m-zirconia, interstitial O (O_i), charge -1, spin 1/2, about C1 symmetry, nucleus: Zr with 7 O at 2.06 to 2.29 Å, 3.19 Å from the atom with the most spin by DD-PBE0 on HSE06 geometries (remark: this charge is never the stable one; the isotropic part is numerically unsure by about 3 MHz; the isotropic part lacks core polarization) -> ⁹¹Zr Fermi contact term A_iso 6.02 MHz